DFT results

compound; system; theory; remark; distance from the attacked Y to the leaving O [Å]; distance from the attacked Y to the molecule's O [Å]; distance from the molecule's O to the transferred H [Å]; distance from the leaving O to the transferred H [Å]
glassy Y2Si2O7; reaction Y-O + H2O → Y-OH + H-O of one molecule with one Y-O bond, at one 2.26 Å bond picked for a low product, with the attacked Y bonded to 8 O, and the leaving O to 1 Si and 2 Y at angles of 98° and 141° to the bond, with the molecule beside it, before it reacts; r2SCAN+rVV10; "a learned potential made the glass; other bonds change too"; 2.31; 2.43; 0.98; 3.18